DFT results

According to GFN1-xTB (tight binding), Mo3WS6Se2 (space group Cm) (remark: doubtful: it relaxed to a cell whose proportions differ from the given one's by over 8%) has an atomic volume of 18 A^3/atom.